Calculated properties

Calculations on a Mg5Au4Ge(101) slab (P4/mmm) (9.5 Å film) with DFT (PBEsol) yield a WF of 3.82 eV.